SevenNet-l3i5 (machine-learned potential) predicts that the (110) surface of WNb (Amm2, orthorhombic) (thickness t = 8.3 Å) has a surface formation energy of 3.50 J/m^2.
r2SCAN+rVV10 predicts that Pd substituting for Ni (site 2 of 2) in α-NiMoO4 (C2/m) (1 in 4) has a total magnetization of the cell of 8 Bohr magnetons and a highest spin moment of any atom of 1.668 Bohr magnetons.
DFT (r2SCAN) gives Pt2CaGeSi (P4/nmm, tetragonal) a D(E) averaged from about 0.2 eV below to about 0.2 eV above EF of 0.418 states/eV per atom.
DFT (r2SCAN) predicts that silicon incorporated on the aluminum sublattice (SiAl) (12-fold site) in G-phase Al16Ni7Ti6 (1 in every 16 substituted) has a D(E) averaged from about 0.4 eV below to about 0.4 eV above EF of 0.369 states/eV per atom.
OFR2 gives yttrium incorporated on the strontium sublattice (YSr) in Pd2PtSrAs (C2/m, monoclinic) (1 in every 6 substituted) (remark: doubtful: it includes the strain energy of another functional's geometry) a substitution energy of -0.69 eV.
DFT (r2SCAN) gives the (100) surface of Ru2CaGeAs (I4mm, tetragonal) (thickness t = 8.4 Å) a calculated band gap of 0.00 eV.
WC predicts that the (010) surface of Rb2Se5 (C2/m, monoclinic) (thickness t = 12.7 Å) has an E_vac − E_CBM of 3.74 eV.
r2SCAN+D3(BJ) gives a nanosheet of ordered Sn0.5Ge0.5S0.75Se1.25 (Pm, monoclinic) (layer count 3) (remark: doubtful) an E_vac − E_CBM of 5.81 eV.
hybrid DFT (HSE06) predicts that AuAgRb2H6 (I4/mmm, tetragonal) has a lattice parameter a of 6.089 angstrom, a unit-cell edge length c of 9.232 angstrom, a density of 4.675 g cm⁻³, an average nearest-neighbor distance of 1.954 angstrom and a minimum interatomic distance of 1.640 angstrom.
PET-MAD-S 1.6 (machine-learned potential) gives Sc2SiTe (R-3m) an elastic stiffness c44 of 56.60 GPa, a ν_VRH of 0.208, a speed of sound (longitudinal, polycrystalline) of 5.273 km s⁻¹, a transverse sound velocity vt of the polycrystalline aggregate of 3.202 km s⁻¹ and a Debye temperature (elastic) of 369.6 K.
PBEsol+D3(BJ) predicts that the (110) surface of AgNaC2 (P4/mmm, tetragonal) (thickness t = 15.8 Å) (remark: doubtful: it includes the strain energy of another functional's geometry) has a surface formation energy of 0.36 J/m^2.
r2SCAN+SOC gives the (100) surface of SnZnAu2Sr (I-4m2, tetragonal) (thickness t = 8.8 Å) (remark: doubtful: it includes the strain energy of another functional's geometry) a surface formation energy of 0.82 J/m^2.
WC predicts that the (110) surface of InCuAgY (F-43m, cubic) (thickness t = 9.5 Å) (remark: doubtful: it includes the strain energy of another functional's geometry) has a surface formation energy of 1.43 J/m^2.
DFT (r2SCAN) gives the (100) surface of Mg8Pd2Sn3 (Cmmm) (4.3 Å film) a surface formation energy of 0.56 J/m^2.
DFT-PBEsol predicts that Mg6AuGa (I4/mmm) has a D(E) averaged from about 0.2 eV below to about 0.2 eV above EF of 0.335 states/eV per atom.
HSEsol predicts that the (11-20) surface of CaMg2AsSb (P3m1) (6.7 Å film) has a calculated band gap of 1.43 eV.
SOGGA predicts that bismuth incorporated on the tungsten sublattice (BiW) (site 5 of 6) in MoW12Ta3 (C2/m, monoclinic) (1 in every 36 substituted) has a D(E) averaged from about 0.4 eV below to about 0.4 eV above EF of 0.426 states/eV per atom.
DFT (r2SCAN) gives the (0001) surface of cadmium(II) oxide (P6_3/mmc, hexagonal) (thickness t = 4.7 Å) an E_vac − E_VBM of 5.51 eV.
DFT-PBEsol predicts that sulfur incorporated on the bromine sublattice (SBr) (15-fold site) in Sr7H12Br2 (P-6, hexagonal) (1 in every 6 substituted) has a calculated width of the largest electronic gap close to EF of 3.454 eV and a calculated gap between the highest occupied and lowest unoccupied levels of 0.000 eV.
DFT (r2SCAN) predicts that a neutral vacancy on the oxygen sublattice (VO) in pyrope (Al2Mg3Si3O12) (80 atoms/cell) has a maximum host-atom displacement Δr_max of 0.219 angstrom.
hybrid DFT (HSE06) predicts that Ge2Bi3SbSe8 (Pm, monoclinic) has a calculated band gap of 0.43 eV.
HISS+SOC predicts that the (100) surface of HfRuPtSi2 (I-4m2) (7.9 Å film) (remark: doubtful: it includes the strain energy of another functional's geometry) has a surface formation energy of 2.46 J/m^2.
DFT (LDA) predicts that IrRb4O4 (I4/m, tetragonal) (remark: not the ground state; doubtful: it includes the strain energy of another functional's geometry) has a formation enthalpy of -1.49 eV/atom.
DFT-PBEsol gives Hf substituting for Ta (next to 8 Nb) in Ta4Nb5 (P-3m1) (1 in 16) a substitution energy of 0.30 eV.
hybrid DFT (HSE06) gives the (11-20) surface of ordered Cs0.5Rb0.5LaO2 (P-6m2, hexagonal) (thickness t = 7.4 Å) an E_vac − E_CBM of 0.70 eV.
hybrid DFT (HSE06) predicts that neutral indium on the aluminum site (InAl) (site 3 of 5) in Al5InP3As3 (P3m1, trigonal) (36 atoms/cell) has a D(E) averaged from about 0.4 eV below to about 0.4 eV above EF of 0.177 states/eV per atom.
DFT (r2SCAN) gives Sn4Mn4La3 (Immm, orthorhombic) (remark: not the ground state) a D(E) averaged from about 0.4 eV below to about 0.4 eV above EF of 0.657 states/eV per atom, a DOS spin polarization near EF of -62.99 % and a highest spin moment of any atom of 4.202 Bohr magnetons.
MACE-MPA-0 (machine-learned potential) predicts that Rh3Ir4 (I4/mmm, tetragonal) has a lowest zone-centre optic mode frequency (negative when imaginary) of 70.57 1/cm.
DFT (r2SCAN) gives Mn substituting for Ta in Ta2V3Ni (R-3m) (1 in 8) a D(E) averaged from about 0.4 eV below to about 0.4 eV above EF of 1.008 states/eV per atom, a DOS spin polarization near EF of -0.79 %, a total magnetization of the cell of 3.132 Bohr magnetons and a highest spin moment of any atom of 3.530 Bohr magnetons.
r2SCAN+rVV10 predicts that a neutral C-on-Ge antisite (site 2 of 7) in Ge7C (Imm2) (32-atom cell, C-rich) has a formation energy E_f of 2.54 eV.
DFT (r2SCAN) predicts that the (110) surface of Sc4GeTe4 (C2/m, monoclinic) (thickness t = 3.8 Å) has an average nearest-neighbor distance of 2.723 angstrom, a height difference between the highest and lowest nuclei in the film of 3.708 angstrom and a minimum interatomic distance of 2.601 angstrom.
DFT (r2SCAN) predicts that the (110) surface of Ga4PdSc5 (P4/mmm, tetragonal) (thickness t = 9.4 Å) has a work function φ of 3.82 eV.